Calculated properties

DFT (r2SCAN) run on monoclinic As3C3Mo2Ti4 in C2/c, #15 finished: 4s-projected electron count per As site in the occupied bands = 1.6, mean energy of the filled arsenic 4s states measured from the Fermi level = -11.63 eV, 4p-projected electron count per As site in the occupied bands = 3.7, mean energy of the filled arsenic 4p states measured from the Fermi level = -3.75 eV
DFT (r2SCAN) run on tetragonal intermetallic MgCrSn4 in I4/mcm, #140 finished: EFG V_zz (Mg) = -1.15 ×10²¹ V/m², electric field gradient asymmetry η at the magnesium nucleus = 0.00, size of the Mg NMR quadrupolar coupling C_Q = 5.52 MHz, highest NQR transition frequency for Mg = 1.66 MHz, EFG V_zz (Sn) = -11.8 ×10²¹ V/m², electric field gradient asymmetry η at the tin nucleus = 0.22
DFT (r2SCAN) run on tetragonal intermetallic Eu2AgGa7 in P-4m2, #115 finished: Drude plasma energy ħΩ_p = 3.54 eV, RMS Fermi velocity = 5.30 ×10⁵ m/s, λ × ρ_0 = 22.0 ×10⁻¹⁶ Ω m², minimum plasma frequency = 2.46 eV, maximum plasma frequency = 3.97 eV, resistivity–mean free path product along the best axis = 18.1 ×10⁻¹⁶ Ω m²
DFT (r2SCAN) run on tetragonal scandium niobium germanide (ScNbGe) in I4/mmm, #139 finished: elastic stiffness constant C11 = 148 GPa, elastic stiffness constant C12 = 142 GPa, elastic stiffness constant C13 = 63.0 GPa, elastic stiffness constant C33 = 235 GPa, elastic stiffness constant C44 = 68.3 GPa, elastic stiffness constant C66 = 101 GPa
DFT (r2SCAN) run on tetragonal sodium lutetium tungsten oxide (Na5LuW4O16) in I4_1/a, #88 finished: energy above the convex hull = 0.0 meV/atom, cohesive energy per atom = 5.86 eV per atom, ρ = 5.87 g/cc, formation energy with SOC = -2.507 eV per atom
DFT (r2SCAN) run on rhombohedral silver indium tin sulfide (AgIn4SnS8) in R3m, #160 (remark: metallic, and in good metals electrons carry most of the heat) finished: K/μ = 3.54, longitudinal speed of sound = 4.43 km/s, shear-wave speed c_s = 2.01 km/s, Debye sound velocity v_D = 2.26 km/s, Debye temp. = 236 K, minimum lattice thermal conductivity = 0.58 W/(m K)
DFT (r2SCAN) run on Heusler Ru2HfSn in Fm-3m, 119Sn Mössbauer spectrum finished: Sn Mössbauer isomer shift with respect to CaSnO3 or SnO2 = 1.21 mm/s, Sn quadrupole splitting = 0.00 mm/s
DFT (r2SCAN) run on trigonal intermetallic Y2Ga7 in P-3m1, #164 finished: 400–700 nm absorption cross section per volume of a sphere in water in the small-particle limit = 10 μm²/μm³, 700–1350 nm absorption cross section per volume of a sphere in water in the small-particle limit = 3.0 μm²/μm³
r2SCAN+rVV10 run on RbSnP2S7 in C2 finished: energy above the convex hull = 45 meV/atom, cohesive energy per atom = 3.54 eV per atom, ρ = 2.90 g/cc, formation energy with SOC = -0.549 eV per atom
r2SCAN+rVV10 shifted to the HSE06 gap run on triclinic C9H11BO4 in P-1, #2 finished: static index of refraction (electronic only) = 1.74, ε_∞ = 3.03, refractive index n (λ = 589 nm) = 1.78, Δn (long-wavelength limit) = 0.357, optical anisotropy Δn (589 nm) = 0.404, Abbe no. = 24
r2SCAN+U run on monoclinic AmEuO6VZr in Cm, #8 finished: g(E_F) = 0.84 per eV per atom
r2SCAN+rVV10 run on orthorhombic C6H4N2O5 in P2_12_12_1, #19 finished: mean C Bader volume = 9.5 Å^3, mean H Bader volume = 4.5 Å^3, mean O Bader volume = 15.9 Å^3, mean N Bader volume = 6.9 Å^3